Calculated properties

crystal & symmetry & method & calculated band gap [eV] \\
\hline
MnRh2Al3 & P4/mmm & vdW-DF-cx & 0.00 \\